Simulation summary

1. beta-trisilicon tetranitride, tin on the silicon site, charge state 0, defect concentration 1×10²⁰ cm⁻³, orientational average: HSE06 (partly with r2SCAN force constants) + T-matrix and Boltzmann transport (remark: the same calculation in r2SCAN missed its lab check; may not be converged in the phonon mesh; this method makes the pure crystal's conductivity far too high) lattice thermal conductivity at 200 K 92.1 W/(m K), lattice thermal conductivity at 400 K 56.6 W/(m K), lattice thermal conductivity at 600 K 42.1 W/(m K)
2. gas-phase reaction [InMe2(NMe2)]2 → 2 InMe2(NMe2): a collision-limit estimate on ωB97M-V//PBE0-D3(BJ) (remark: not checked against measurements) log10 of an upper bound on the high-pressure rate constant in s⁻¹ (200 °C) -2.4, log10 of an upper bound on the high-pressure rate constant in s⁻¹ (300 °C) 1.4, log10 of an upper bound on the high-pressure rate constant in s⁻¹ (400 °C) 4.1
3. atomic boron incorporated interstitially just below the Al-terminated (100) facet of RuAl, B coverage of 1.4 atoms/nm², most favorable site at most 2.15 Å beneath the surface: r2SCAN+rVV10 on rescaled rev-vdW-DF2 geometries (remark: the same calculation in rev-vdW-DF2 missed its lab check on pure metals; metastable, as a structure with a displaced host atom lies lower) absorption energy (B taken from gaseous BH3 minus 3/2 H2, negative if exothermic) 0.55 eV, energy relative to B on the surface -0.20 eV
4. gas-phase reaction RhCp(CO)(PH3) → RhCp(CO) + PH3: a collision-limit estimate on PBE0-D3(BJ) (remark: not checked against measurements; a ground state's spin is unsure) log10 of an upper bound on the high-pressure rate constant in s⁻¹ (200 °C) -4.5, log10 of an upper bound on the high-pressure rate constant in s⁻¹ (300 °C) -0.6, log10 of an upper bound on the high-pressure rate constant in s⁻¹ (400 °C) 2.2
5. gas-phase dissociative ionization e⁻ + Al(NEt2)3 → Al(NEt2)2 + NEt2⁺ (rearranged) + 2 e⁻: B2GP-PLYP-D3(BJ)//ωB97X-D3(BJ) (remark: not checked against measurements) thermochemical threshold energy at 0 K 9.04 eV
6. bond scission of adsorbed RuH2(PF3)2 that gives RuH(PF3)2* and H* on ruthenium (0001): harmonic transition-state theory on optB88-vdW//rev-vdW-DF2 (remark: the same calculation in rev-vdW-DF2 missed its lab check on barriers; a bond is so stretched that an adsorbate may be little more than its pieces; a ligand is bound by another atom than usual) log10 of the backward rate constant in s⁻¹ (300 °C, per site at unit coverages) 10.9
7. cubic titanium(III) nitride in Fm-3m, #225, random distribution of O on the N sublattice, 12% of N sites, equivalent to 5.8 per 100 total lattice sites: PBEsol density of states at the Fermi level 0.40 states/(eV atom)
8. (101) surface of α-cristobalite SiO2 with a single-silanol density of 4.9 nm⁻², surface Si atom (bonded to 4 O, and to N of the adsorbate; 1.2 Å below the adsorbate-free surface's top heavy atom) beside the adsorbed product of the step O-Hf(NEtMe)3* + N2H4 → O-Hf(NEtMe)2(NHNH2)* + HNEtMe (earlier: Hf(NEtMe)4 binds at O-H and loses NEtMe as HNEtMe), coverage 0.61 × 10¹⁴ cm⁻²: r2SCAN ΔSCF on r2SCAN+rVV10 geometries (remark: its lab check passed, but had no case like this; the product may have lower forms) core-level Si 2p3/2 binding energy (from the vacuum level of the adsorbate-free surface, calibrated to one measured line) 108.69 eV, core-level Si 2p3/2 binding-energy shift (relative to the substrate's own line) 0.05 eV, initial-state part of the Si 2p3/2 shift (relative to the substrate's own line) 0.33 eV, final-state (screening) part of the Si 2p3/2 shift (relative to the substrate's own line) -0.28 eV